{"compound": "RuLu₆O₁₂", "space_group": "R3̄", "method": "DFT-r2SCAN", "electronic density of states at the Fermi level N(EF) [per eV per atom]": 0.49}
{"compound": "AlPt₇Ca₂P₃", "space_group": "I4̄m2", "method": "DFT-r2SCAN", "electronic density of states at the Fermi level N(EF) [per eV per atom]": 0.30}